Calculated properties

[PET-MAD corrected by r²SCAN, by classical dynamics] CsAgH2 (Fd-3m), element: H, temperature: 400, vacancies: 2: log₁₀ D*(H) (value or upper bound, 400 K, 2% H vacancies, MD with a DFT-corrected MLIP) = -6.99 cm²/s, log₁₀ of the MD-simulated 400 K H ionic conductivity σ (H vacancy fraction 2%, DFT-corrected machine-learning potential, may be an upper limit) = -1.74 S/cm, activation energy for H diffusion with 2% H vacancies from MD with a DFT-corrected potential = 0.24 eV